First-principles data

## aluminum nitride (#186), ordered substitutional alloy with Sn occupying 1/8 of the Al sites, wurtzite phase, neutral Al₇SnN₈ cell with P3m1 symmetry, sheared on the (10-10) plane in the [-12-10] direction, all other stresses relaxed to zero
HSE06 on r2SCAN geometries results
remark: not checked against measurements; earlier instabilities weren't tested
ideal shear strength (estimated at the r2SCAN peak strain): 17.4 GPa

## SiC (P63mc), 4H polytype, in shear on (10-10) along [0001], other stresses relaxed
PBEsol results
remark: the same calculation in r2SCAN missed its lab check
theoretical shear strength at the first true-stress peak: 32.4 GPa

## carbon (#194), graphite-type, shear plane (0001), shear direction [2-1-10], all other σij = 0
rev-vdW-DF2 results
remark: the same calculation in r2SCAN+rVV10 missed its lab check; so low a stress is rough, and there may be a later peak
theoretical shear strength at the first true-stress peak: 0.25 GPa

## hafnium oxide (#14), baddeleyite form, lattice parameters a < b < c, monoclinic angle β = 100°, under (110)[001] shear stress only
r2SCAN results
remark: this method missed its lab check; the crystal gives way abruptly
theoretical shear strength at the first true-stress peak: 11.1 GPa

## Al (Fm-3m), in shear on (111) along [1-10], other stresses relaxed
r2SCAN results
remark: this method missed its lab check; in r2SCAN an instability sets in before the peak
theoretical shear strength at the first true-stress peak: 4.74 GPa
theoretical shear strength normalised by the shear modulus: 0.116

## titanium nitride (#225), fully relaxed (110)[1-10] shear deformation
r2SCAN results
remark: this method missed its lab check; in r2SCAN an instability sets in before the peak
theoretical shear strength at the first true-stress peak: 30.6 GPa
theoretical shear strength normalised by the shear modulus: 0.123

## gallium arsenide (#216), fully relaxed (001)[110] shear deformation
r2SCAN results
remark: this method missed its lab check
theoretical shear strength at the first true-stress peak: 11.6 GPa
theoretical shear strength normalised by the shear modulus: 0.195

## silicon (#227), fully relaxed (110)[1-10] shear deformation
PBEsol results
remark: the same calculation in r2SCAN missed its lab check
theoretical shear strength at the first true-stress peak: 7.45 GPa